Ba2Au3InGa4 (P-4m2) was studied in DFT-r2SCAN, where its mean Bader atomic volume of barium equals 25.8 Å^3, its mean Bader atomic volume of gold equals 27.8 Å^3, its mean Bader atomic volume of indium equals 23.8 Å^3 and its mean Bader atomic volume of gallium equals 18.7 Å^3.

Within DFT-r2SCAN, DyMg (Pm-3m) is found to have a mean Bader atomic volume of dysprosium of 26.8 Å^3 and a mean Bader atomic volume of magnesium of 27.6 Å^3.

Within DFT-r2SCAN, Sr5B4TeO14 (P4/mnc) is found to have a mean Bader atomic volume of strontium of 16.6 Å^3, a mean Bader atomic volume of boron of 1.5 Å^3, a mean Bader atomic volume of tellurium of 8.5 Å^3 and a mean Bader atomic volume of oxygen of 14.7 Å^3.

Within DFT-r2SCAN, Ca9In4 (I4/m) is found to have a mean Bader atomic volume of calcium of 18.7 Å^3 and a mean Bader atomic volume of indium of 64.0 Å^3.

Within DFT-r2SCAN, C3NTa4 (Pm-3m) is found to have a mean Bader atomic volume of tantalum of 10.7 Å^3, a mean Bader atomic volume of carbon of 11.5 Å^3 and a mean Bader atomic volume of nitrogen of 10.5 Å^3.

Within r²SCAN+rVV10, Bi2LaZn (I4/mmm) is found to have a mean Bader atomic volume of lanthanum of 23.9 Å^3, a mean Bader atomic volume of zinc of 18.4 Å^3 and a mean Bader atomic volume of bismuth of 34.3 Å^3.

Within DFT-r2SCAN, RhIr2Zn3Ga3 (P-62m) is found to have a mean Bader atomic volume of rhodium of 17.9 Å^3, a mean Bader atomic volume of iridium of 20.0 Å^3, a mean Bader atomic volume of zinc of 11.5 Å^3 and a mean Bader atomic volume of gallium of 12.6 Å^3.

Ag3AlSc3Se8 (R-3m) was studied in DFT-r2SCAN, where its mean Bader atomic volume of silver equals 19.1 Å^3, its mean Bader atomic volume of scandium equals 10.8 Å^3, its mean Bader atomic volume of aluminum equals 5.7 Å^3 and its mean Bader atomic volume of selenium equals 30.4 Å^3.

N4Th2Ti (Cmce) was studied in DFT-r2SCAN, where its mean Bader atomic volume of thorium equals 18.4 Å^3, its mean Bader atomic volume of titanium equals 7.0 Å^3 and its mean Bader atomic volume of nitrogen equals 13.4 Å^3.

Within DFT-r2SCAN, Al2Au4ScTi (P4/mmm) is found to have a mean Bader atomic volume of scandium of 10.2 Å^3, a mean Bader atomic volume of titanium of 10.0 Å^3, a mean Bader atomic volume of gold of 24.4 Å^3 and a mean Bader atomic volume of aluminum of 9.0 Å^3.

CoIrMn6 (Amm2) was studied in DFT-r2SCAN, where its mean Bader atomic volume of manganese equals 12.3 Å^3, its mean Bader atomic volume of cobalt equals 14.2 Å^3 and its mean Bader atomic volume of iridium equals 21.0 Å^3.

Within DFT-r2SCAN, Pd3Te (I-4) is found to have a mean Bader atomic volume of palladium of 17.0 Å^3 and a mean Bader atomic volume of tellurium of 18.7 Å^3.

Within DFT-r2SCAN, Cs3Ag2YF9 (P-3m1) is found to have a mean Bader atomic volume of cesium of 32.8 Å^3, a mean Bader atomic volume of silver of 16.5 Å^3, a mean Bader atomic volume of yttrium of 12.1 Å^3 and a mean Bader atomic volume of fluorine of 15.2 Å^3.

AgAuF6Pd (P42nm) was studied in DFT-r2SCAN, where its mean Bader atomic volume of silver equals 19.0 Å^3, its mean Bader atomic volume of palladium equals 11.5 Å^3, its mean Bader atomic volume of gold equals 21.3 Å^3 and its mean Bader atomic volume of fluorine equals 13.9 Å^3.

Within DFT-r2SCAN, MgGa2HfO6 (R3) is found to have a mean Bader atomic volume of magnesium of 4.7 Å^3, a mean Bader atomic volume of gallium of 7.2 Å^3, a mean Bader atomic volume of hafnium of 10.0 Å^3 and a mean Bader atomic volume of oxygen of 12.6 Å^3.

Within DFT-r2SCAN, CSc2Y2 (P-3m1) is found to have a mean Bader atomic volume of yttrium of 34.1 Å^3, a mean Bader atomic volume of scandium of 14.1 Å^3 and a mean Bader atomic volume of carbon of 20.3 Å^3.

Within DFT-r2SCAN, In2MgNi3 (Cmmm) is found to have a mean Bader atomic volume of magnesium of 5.5 Å^3, a mean Bader atomic volume of nickel of 16.1 Å^3 and a mean Bader atomic volume of indium of 17.1 Å^3.

C12H18Br4 (Cc) was studied in r²SCAN+rVV10, where its mean Bader atomic volume of carbon equals 8.4 Å^3, its mean Bader atomic volume of hydrogen equals 6.4 Å^3 and its mean Bader atomic volume of bromine equals 35.6 Å^3.

Within DFT-r2SCAN, Ag3Al6Ga2 (R-3m) is found to have a mean Bader atomic volume of silver of 19.8 Å^3, a mean Bader atomic volume of gallium of 19.2 Å^3 and a mean Bader atomic volume of aluminum of 13.8 Å^3.

Within r²SCAN+rVV10, MgPt3O8 (R-3m) is found to have a mean Bader atomic volume of magnesium of 4.8 Å^3, a mean Bader atomic volume of platinum of 12.3 Å^3 and a mean Bader atomic volume of oxygen of 12.2 Å^3.

MnNb2S6 (C2/m) was studied in r²SCAN+rVV10, where its mean Bader atomic volume of manganese equals 12.3 Å^3, its mean Bader atomic volume of niobium equals 11.9 Å^3 and its mean Bader atomic volume of sulfur equals 23.2 Å^3.

Within DFT-r2SCAN, BaCuP2 (P2/m) is found to have a mean Bader atomic volume of barium of 26.1 Å^3, a mean Bader atomic volume of copper of 15.6 Å^3 and a mean Bader atomic volume of phosphorus of 26.1 Å^3.

Within DFT-r2SCAN, Al7Au4La3 (C2/m) is found to have a mean Bader atomic volume of lanthanum of 21.6 Å^3, a mean Bader atomic volume of gold of 32.5 Å^3 and a mean Bader atomic volume of aluminum of 13.6 Å^3.

Mg2NOSc6 (Fm-3m) was studied in DFT-r2SCAN, where its mean Bader atomic volume of scandium equals 18.9 Å^3, its mean Bader atomic volume of magnesium equals 19.7 Å^3, its mean Bader atomic volume of oxygen equals 13.3 Å^3 and its mean Bader atomic volume of nitrogen equals 15.6 Å^3.

Hf4Ir5Y (P4/mmm) was studied in DFT-r2SCAN, where its mean Bader atomic volume of yttrium equals 14.9 Å^3, its mean Bader atomic volume of hafnium equals 12.1 Å^3 and its mean Bader atomic volume of iridium equals 23.5 Å^3.

Zn3In2Se6 (P3m1) was studied in r²SCAN+rVV10, where its mean Bader atomic volume of zinc equals 14.7 Å^3, its mean Bader atomic volume of indium equals 18.9 Å^3 and its mean Bader atomic volume of selenium equals 31.4 Å^3.

Within DFT-r2SCAN, YHf2F11 (Ibam) is found to have a mean Bader atomic volume of yttrium of 11.9 Å^3, a mean Bader atomic volume of hafnium of 9.6 Å^3 and a mean Bader atomic volume of fluorine of 14.4 Å^3.

Within DFT-r2SCAN, CrO6PdTi (P42nm) is found to have a mean Bader atomic volume of palladium of 10.8 Å^3, a mean Bader atomic volume of chromium of 6.8 Å^3, a mean Bader atomic volume of titanium of 6.8 Å^3 and a mean Bader atomic volume of oxygen of 11.2 Å^3.

Within DFT-r2SCAN, CuAg2Zn (Imm2) is found to have a mean Bader atomic volume of copper of 12.9 Å^3, a mean Bader atomic volume of silver of 17.0 Å^3 and a mean Bader atomic volume of zinc of 12.7 Å^3.

GeRb2S3 (C2/m) was studied in r²SCAN+rVV10, where its mean Bader atomic volume of rubidium equals 28.8 Å^3, its mean Bader atomic volume of germanium equals 13.3 Å^3 and its mean Bader atomic volume of sulfur equals 36.2 Å^3.

FTl (Pbcm) was studied in r²SCAN+rVV10, where its mean Bader atomic volume of thallium equals 27.0 Å^3 and its mean Bader atomic volume of fluorine equals 13.9 Å^3.

AcRbS3Sn (P21/m) was studied in r²SCAN+rVV10, where its mean Bader atomic volume of rubidium equals 29.5 Å^3, its mean Bader atomic volume of actinium equals 25.4 Å^3, its mean Bader atomic volume of tin equals 25.3 Å^3 and its mean Bader atomic volume of sulfur equals 37.0 Å^3.